Computed values

When a neutral Pd-on-Au antisite (site 2 of 3) in PdAu3 [Pmm2] (32-atom cell, Au-rich) is calculated with HSE06 (remark: doubtful: it includes the strain energy of another functional's geometry), the E_form is 0.2 eV.